Computed values

crystal  symmetry  functional  result
Nb2P4O15  P-1  r²SCAN shifted to the HSE06 gap  lowest photon energy with direct absorption coefficient α_dir ≥ 1 μm⁻¹ 5.42 eV; calculated optical absorption onset relative to Eg 0.12 eV; lowest photon energy with direct absorption coefficient α_dir ≥ 10 μm⁻¹ 5.67 eV; α_direct at λ = 589 nm 0.00 per μm; photovoltaic efficiency limit of a 0.5 μm film from direct optical transitions 0.0 %
Nb2EuBa3O9  P-3m1  r2SCAN  electronic density of states at the Fermi level N(EF) 0.28 per eV per atom
Ag4Mg3Y  P4/mmm  r2SCAN  spectral width of the hyperbolic regime 0.00 eV; average interband ε₂ between 800 and 2500 nm 34
MnRh2IrO8  Cmmm  r2SCAN  average spin moment per Mn atom including induced moments 1.56 μB